{"compound": "monoclinic Ag2 S1 Se1 Te1", "space_group": "Cm", "method": "DFT-r2SCAN", "⟨dNN⟩ for Te [angstrom]": 2.500, "⟨dNN⟩ for Se [angstrom]": 2.402}
{"compound": "EuCuOSe", "space_group": "P4/nmm", "system": "(100) surface, 5.9 Å film", "method": "BEEF-vdW", "density of states within about 0.2 eV of the Fermi energy [states/eV per atom]": 1.446, "spin polarization around the Fermi energy [%]": 84.42, "largest atomic spin magnetic moment [Bohr magnetons]": 6.277}
{"compound": "orthorhombic C1 Hf6 N7 Zr2", "space_group": "Pmmm", "system": "nitrogen-site phosphorus (P_N) (site 5 of 5), 1/14 substitution", "method": "DFT-r2SCAN", "unit-cell parameter a [angstrom]": 4.605, "cell length b [angstrom]": 4.605, "length of lattice vector c [angstrom]": 9.215, "average distance from the impurity site to the 6 nearest atoms [angstrom]": 2.419, "change in average atomic volume [%]": 3.281}
{"compound": "monoclinic Pd5 Sn1", "space_group": "C2/m", "method": "r2SCAN+SOC", "remark": "doubtful: it includes the strain energy of another functional's geometry", "heat of formation [eV per atom]": -0.35}